Calculations on SiH2I2 adsorbed on a full inhibitor layer of butanethiol (bound by BuSH → C4H9S* + ½ H2; 6.1 per nm²), less one molecule per cell, on clean Cu(111) (10 Pa gas pressure, 1.48 nm² cell) with transition-state theory on rev-vdW-DF2//r²SCAN+rVV10 (remark: not checked against measurements; with estimated vibrations) yield a log10 of the equilibrium fractional coverage of the molecular (non-dissociated) precursor state at 400 °C, ignoring its reactions of -8.8.